First-principles data

r²SCAN run on Ta segregated at the Σ5 (310)[001] symmetric tilt grain boundary in fcc Ir, substituting for Ir 2.9 Å from the boundary plane, one solute atom per 0.94 nm² (remark: this method missed its lab check) finished: ΔE_seg (bulk Ir substitutional reference, negative = exothermic segregation) = 0.12 eV